{"compound": "subsurface interstitial O under the Si-terminated tetragonal WSi2(112) surface", "system": "the most weakly bound atom of an adsorbed layer of 9.7 O atoms/nm² (8 per cell), with the others left on the surface, most stable site up to 2.15 Å deep", "method": "rev-vdW-DF2", "remark": "the layer reconstructs the surface, and other reconstructions may be lower; metastable, as a structure with another adatom moved lies lower", "frequency ν of the softest of the three localized O modes with the host held fixed [cm^-1]": 426, "middle of the three vibrational frequencies of O (host atoms fixed) [cm^-1]": 440, "frequency ν of the stiffest of the three localized O modes with the host held fixed [cm^-1]": 497}
{"compound": "subsurface O_i in TiSi2(111) (C54 phase, Si termination)", "system": "axes a < b < c, 1.5 O atoms/nm², most stable site up to 2.15 Å deep", "method": "rev-vdW-DF2", "remark": "the clean surface is partly reconstructed", "frequency ν of the softest of the three localized O modes with the host held fixed [cm^-1]": 377, "middle of the three vibrational frequencies of O (host atoms fixed) [cm^-1]": 459, "frequency ν of the stiffest of the three localized O modes with the host held fixed [cm^-1]": 522}
{"compound": "O incorporated interstitially just under the mixed Ni–Si termination of NiSi(111)", "system": "axes b < a < c, 1.3 O atoms/nm², most stable site 2.15 to 4.3 Å deep", "method": "rev-vdW-DF2", "frequency ν of the softest of the three localized O modes with the host held fixed [cm^-1]": 297, "middle of the three vibrational frequencies of O (host atoms fixed) [cm^-1]": 356, "frequency ν of the stiffest of the three localized O modes with the host held fixed [cm^-1]": 539}
{"compound": "transition state for O diffusion into Cu(100)", "system": "1.7 oxygen atoms nm⁻², on the path linking the energetically preferred shallow (≤ 2.15 Å) and deeper (2.15–4.3 Å) subsurface positions", "method": "rev-vdW-DF2", "lower frequency of the two O modes orthogonal to the reaction coordinate in a rigid host [cm^-1]": 318, "O vib. freq. (fixed host, higher of 2 modes ⊥ to path) [cm^-1]": 555}
{"compound": "transition state for O diffusion into Rh(111)", "system": "weakest-bound O_ads of 6 per cell (10.6 atoms nm⁻²), between its minimum-energy sites on the surface and in the first 2.15 Å below, coadsorbates staying on the surface", "method": "rev-vdW-DF2", "remark": "the saddle leads to a state with a displaced host atom", "lower frequency of the two O modes orthogonal to the reaction coordinate in a rigid host [cm^-1]": 378, "O vib. freq. (fixed host, higher of 2 modes ⊥ to path) [cm^-1]": 523}
{"compound": "additional O atom in a-Al60Ti40", "system": "one structural model, energetically preferred site, distances to Ti: 1.96, 1.96, 1.98, 1.99 Å", "method": "r²SCAN", "remark": "a learned potential made the glass", "frequency of the lowest of three localized O vibrations with the host held fixed [cm^-1]": 382, "O vibrational frequency (host atoms fixed, middle of three modes) [cm^-1]": 432, "frequency of the highest of three localized O vibrations with the host held fixed [cm^-1]": 544}
{"compound": "atomic O adsorbate on the IrAl (110) facet terminated by both Al and Ir", "system": "adsorbate density 5.9 O nm⁻² (3/cell), lowest-energy position of the weakest-bound atom, remaining adsorbates on the surface", "method": "rev-vdW-DF2", "frequency ν of the softest of the three localized O modes with the host held fixed [cm^-1]": 281, "middle of the three vibrational frequencies of O (host atoms fixed) [cm^-1]": 446, "frequency ν of the stiffest of the three localized O modes with the host held fixed [cm^-1]": 538}
{"compound": "O incorporated interstitially just under the mixed Al–Rh termination of RhAl(110)", "system": "weakest-bound O at 10.6 atoms/nm² (8/cell), most stable subsurface site at depth ≤ 2.15 Å, others still adsorbed", "method": "rev-vdW-DF2", "remark": "the layer reconstructs the surface, and other reconstructions may be lower; a whole plane shifted sideways, so it may depend on the slab's size; metastable, as a structure with another adatom moved lies lower", "frequency ν of the softest of the three localized O modes with the host held fixed [cm^-1]": 285, "middle of the three vibrational frequencies of O (host atoms fixed) [cm^-1]": 428, "frequency ν of the stiffest of the three localized O modes with the host held fixed [cm^-1]": 556}
{"compound": "transition state for O diffusion into Al-terminated Al3Ti(110)", "system": "1.4 oxygen atoms nm⁻², on the path linking the energetically preferred shallow (≤ 2.15 Å) and deeper (2.15–5 Å) subsurface positions", "method": "rev-vdW-DF2", "lower frequency of the two O modes orthogonal to the reaction coordinate in a rigid host [cm^-1]": 494, "O vib. freq. (fixed host, higher of 2 modes ⊥ to path) [cm^-1]": 545}
{"compound": "interstitial O in the subsurface of Si-terminated CoSi2(111)", "system": "O areal density 2.0 nm⁻², energetically preferred site in the top 2.58 Å of the solid", "method": "rev-vdW-DF2", "frequency ν of the softest of the three localized O modes with the host held fixed [cm^-1]": 195, "middle of the three vibrational frequencies of O (host atoms fixed) [cm^-1]": 630, "frequency ν of the stiffest of the three localized O modes with the host held fixed [cm^-1]": 708}
{"compound": "an extra O atom in amorphous TiSi", "system": "in one cell, at the highest saddle of the easiest endless path, with nearby atoms Si 1.69, Ti 2.00, Ti 2.06 Å away", "method": "r²SCAN", "remark": "a learned potential made the glass; no mode is imaginary here, as the unstable one also moves the host", "frequency of the lowest of three localized O vibrations with the host held fixed [cm^-1]": 113, "O vibrational frequency (host atoms fixed, middle of three modes) [cm^-1]": 344, "frequency of the highest of three localized O vibrations with the host held fixed [cm^-1]": 624}
{"compound": "an extra O atom in amorphous Ti35Si22N43", "system": "in one cell, at the most stable site, with nearby atoms Si 1.71, Ti 2.09, Ti 2.14, Ti 2.17, Ti 2.30 Å away", "method": "r²SCAN", "remark": "a most stable site has a host atom moved to another place, and a lower one may have been missed; a learned potential made the glass", "frequency of the lowest of three localized O vibrations with the host held fixed [cm^-1]": 389, "O vibrational frequency (host atoms fixed, middle of three modes) [cm^-1]": 472, "frequency of the highest of three localized O vibrations with the host held fixed [cm^-1]": 669}